Simulation summary

## Ge (germanium), monovacancy (V(Ge)), at the measured lattice, charge -3, spin 1/2, about C1 symmetry, nucleus: Ge with 4 Ge at 2.45 to 2.48 Å, 7.53 Å from the atom with the most spin
HSE06 results
remark: probably depends on the cell's size; sensitive to the k-mesh; the isotropic part lacks core polarization
⁷³Ge Fermi contact hyperfine interaction: -8.35 MHz
⁷³Ge axial hyperfine parameter b (defined by A∥ = a + 2b): -1.94 MHz